First-principles data

optB88-vdW//rev-vdW-DF2 run on AlH₃I* → AlH₂I* + H* on Al/Cu-terminated θ-CuAl₂(101) (remark: the same calculation in rev-vdW-DF2 missed its lab check; no saddle was found on the path) finished: energy of the proposed path's top above the adsorbed reactant = 0.11 eV
PBEsol ΔSCF on r2SCAN+rVV10 geometries run on hydroxylated α-cristobalite SiO₂(101) (single silanols, 4.9 OH/nm²), C atom (in C5H7CuO2; bonded to 3 H and C; one of 2 alike) of the adsorbed product of the step O-H* + Cu(acac)2 → O-Cu(acac)* + Hacac, surface concentration Γ = 0.61 nm⁻² (remark: not checked against measurements; the product may have lower forms) finished: core-level C 1s binding-energy shift (relative to C bonded to 4 H in gaseous CH4) = 0.02 eV
rev-vdW-DF2//r2SCAN+rVV10 run on amorphous Si3N4 with 4.3 F and 4.3 NH per nm², etch step (*N)3SiF + CF4(g) → (*N)2SiF2 + *N(CF3) (CF4 breaking the Si-N back bond), at the Si that starts bonded to F at 1.58, N at 1.73, N at 1.77 and N at 1.80 Å, whose 1.73 Å bond breaks, 1.16 nm² cell (remark: r2SCAN+rVV10 missed its lab check on barriers; a lower path may exist; a structure isn't fully relaxed; its edge-sharing tetrahedra may be unusually reactive; one patch of a glass that a learned potential made; one site of one small amorphous model; the surface is metastable, as it has a lower form) finished: activation barrier (from the adsorbed state) = 3.44 eV, transition-state energy (relative to the separated reactants) = 3.19 eV, reverse barrier = 2.53 eV, overall barrier (largest rise from any state to a later one) = 3.44 eV
rev-vdW-DF2 run on adsorbed CH₃CHOH on Mo(110) with preadsorbed N(CH₃)₂ at 4.5 per nm², slab area 1.12 × 10⁻¹⁴ cm² per cell (remark: the layer rearranges into a higher form than its reference, and a lower one may exist) finished: O-H bond length within the adsorbate = 0.98 Å
r2SCAN on HSE06 geometries run on rutile stannic oxide [P4₂/mnm, tetragonal], In_{Sn}, charge +1, spin 1, about C2v symmetry, nucleus: In with 6 O at 2.06 to 2.31 Å, part of the defect, 2.3 Å from the atom with the most spin finished: quadrupole coupling eQVzz/h of ¹¹⁵In = 204 MHz, net spin on the atom (in its Voronoi cell) = -0.010 electrons
LAK on r2SCAN geometries run on InSb (F-43m) at a substitutional Cd doping level of 9.0×10²⁰ cm⁻³ (In-site dopant fraction x = 6.25%), periodic dopant array, charge state q = 0, cell fixed to the undoped r2SCAN+rVV10 lattice, no SOC (remark: the same calculation in HSE06 missed its lab check) finished: rise of the absorption edge (undoped host with as many holes in rigid bands) = 0.600 eV, optical effective mass (undoped host with as many holes in rigid bands) = 0.405 m_e, unscreened plasma energy (undoped host with as many holes in rigid bands) = 1.75 eV
HISS run on Mg_Ga near the interface of the Si₃N₄-capped polar faces of GaN, Ga-face GaN(0001)/Si₃N₄, interface no. 1, 0.9 Å on the GaN side (remark: one site in one model; shallow levels aren't counted) finished: stable charge with the Fermi level at the VBM of GaN = 0.00 e, stable charge with the Fermi level at the CBM of GaN = -1 e
rev-vdW-DF2//r2SCAN+rVV10 run on initially bare bixbyite-type Y₂O₃(111) after O → 2 Br exchange at 3.1 O sites per nm², reaction O(surface) + Br2(g) → 2 Br(surface) + 1/2 O2(g), periodic surface cell, 1.94 nm² in area (remark: not checked against measurements; a rebuilt layer, which a real surface needn't reach) finished: mean reaction energy (from zero up to this coverage) = -1.31 eV
PBEsol on HSE06 geometries run on wurtzite aluminum nitride, Pd_{Al}, charge -1, spin 1, about Cs symmetry, nucleus: Al with 4 N at 1.85 to 1.91 Å, 3.09 Å from the atom with the most spin, mean of 2 alike finished: quadrupole coupling eQVzz/h of ²⁷Al = -4.37 MHz, net spin on the atom (in its Voronoi cell) = 0.005 electrons
RPBE on rescaled r2SCAN geometries run on IrSi (iridium monosilicide) [Pnma, orthorhombic], mode I cleavage on (100), MnP-type, b < a < c, cleaved between atomic layers 0.76 Å apart, both faces Si-terminated (remark: not checked against measurements) finished: relaxed work of separation (both faces together, in the 1×1 cell) = 4.62 J/m², rigid work of separation (both faces together, unrelaxed) = 4.78 J/m², peak traction (in rigid separation, estimated at r2SCAN's peak opening) = 38.9 GPa
PBEsol on rescaled r2SCAN geometries run on added carbon atom in amorphous TiSi, averaged over supercells, no ZPE correction (remark: not checked against measurements; a site's energy may be too low, if the glass itself settled; a most stable site has a host atom moved to another place, and a lower one may have been missed; for H in metallic glasses such barriers are mostly above the measured ones; a learned potential made the glass) finished: activation energy of diffusion = 2.23 eV
HSE06 run on O_i in a-In-Ga-Zn-O (In:Ga:Zn = 2:1:1) (remark: a learned potential made the glass; not checked against measurements, and a related check on crystals missed) finished: standard deviation over sites of the transition level above valence band (0/-2) = 0.18 eV